Calculations on the recoil ejection of HfCl2 from the surface of initially bare monoclinic HfO2(-111), then modified (O replaced by 2 Cl: 5.3 per nm²) (kick along the outward normal to the group HfCl2 as a whole with ligands that it shared with its neighbours, which has 4 Hf-O and 2 Cl-Hf bonds to the surface and whose Hf lies 5.73 Å below the highest atom, 1.31 nm² cell at 0 K) with r2SCAN yield a mean Hf–O anchoring bond length, pre-kick of 2.06 angstrom, a mean Cl–Hf anchoring bond length, pre-kick of 2.47 angstrom, a mean internal Hf-Cl bond length of the group before the kick of 2.61 angstrom, a Q$_{Bader}$(group) before recoil of 1.30 e, an atoms-in-molecules (AIM) charge on the kicked Hf before the impulse of 2.54 e and an average Bader charge on the bonded Hf neighbours prior to recoil of 2.54 e.
Calculations on the reaction O-TiBr3* + H2O → O-TiBr2(OH)* + HBr (co-reactant's ligand exchange; following O-H* + TiBr4 → O-TiBr3* + HBr; the grafted Ti is bonded to one O of the surface) on low-cristobalite SiO$_{2}$(101) carrying 4.9 single (Q³) SiOH groups per 100 Å² (lateral cell size 1.63 nm²) with transition-state theory on r2SCAN+rVV10 (remark: this method missed its lab check on barriers; the products lie above the transition state) yield a log10 of the reaction rate per free site (s⁻¹) from the gas phase at 1 Torr and 200 °C of 3.1, a log10 of the reaction rate per free site (s⁻¹) from the gas phase at 1 Torr and 300 °C of 2.6, a log10 of the reaction rate per free site (s⁻¹) from the gas phase at 1 Torr and 400 °C of 2.3, a log10 surface reaction rate constant (s⁻¹, from the adsorbed state, 100 °C) of 2.1, a log10 surface reaction rate constant (s⁻¹, from the adsorbed state, 200 °C) of 4.1 and a log10 surface reaction rate constant (s⁻¹, from the adsorbed state, 300 °C) of 5.5.
Calculations on a surface F atom (bonded to Al of the adsorbate; 1.0 Å below the adsorbate-free surface's top heavy atom) beside reacted AlEt3 (split into C4H10AlF (with F from the slab, on F) and C2H5 (on Si)) on Si(100)-(2×1), with one F on each dimer atom (coverage 0.85 per nm²) with r2SCAN on r2SCAN+rVV10 geometries (remark: other products may be lower) yield a Bader atomic charge q(F) in the electronic ground state of -0.89 e and a Bader atomic charge q(F) in the core-hole final state, hole charge counted of -0.08 e.
Calculations on an O atom (bonded to 1 In and 2 Ga at 1.85 to 2.14 Å) in amorphous indium-gallium oxide (1:5 In:Ga) (non-defective cell, melt-quench realization 4) with r2SCAN (remark: such values missed their lab check; a learned potential made the glass; the sign means little, as η is near 1) yield a C_Q (e²qQ/h) of ¹⁷O of 4.29 MHz and a quadrupolar asymmetry parameter η$_{Q}$ of 0.95.